Simulation summary

| compound | space group | system | functional | remark | result |
|---|---|---|---|---|---|
| In3GaPAs3 | P3m1 | - | r2SCAN+D4 | - | formation enthalpy -0.36 eV per atom |
| Y6MnAs2 | P-62m, #189 | (10-10) surface plane, d_slab = 6.7 Å | HSE06 | doubtful | degree of spin polarisation around EF 1.50 % |
| NbSi4C5 | P3m1, #156 | iron incorporated on the niobium sublattice, 1 of 7 replaced | HSE06 | - | substitutional energy -0.52 eV |
| Ag2Sn3Se8 | C2/m | - | N12 | doubtful: it includes the strain energy of another functional's geometry | formation enthalpy -0.15 eV per atom |
| GaAl3As4 | R3m, #160 | tin incorporated on the aluminum sublattice (site 4 of 6), 1 of 18 replaced | r2SCAN | - | a 4.034 Å; c-axis lattice parameter 78.79 Å; mean dopant-site bond length (CN = 4) 2.662 Å; change in average atomic volume 1.257 % |
| Sr2MnZnO2S2 | Cm, #8 | mercury incorporated on the zinc sublattice, 1 of 4 replaced | PBEsol+DMFT | - | maximum long-time d-shell magnetic moment in the paramagnetic phase 4.772 μB; largest instantaneous d-shell magnetic moment 4.795 μB |
| CuFeCo4Se8 | I-4m2, #119 | neutral missing selenium atom (next to 3 Co and 1 Fe), simulation box of 28 atoms | HSE06 | not the ground state | N(E) within ~0.4 eV of EF 0.102 states/eV per atom; degree of spin polarisation around EF 66.05 %; total magnetic moment per cell 10 μB; highest spin moment of any atom 3.754 μB |
| Nb2V2CN3 | P3m1 | neutral N interstitial, 32-atom cell, from the pure elements | r2SCAN | - | formation enthalpy 3.80 eV |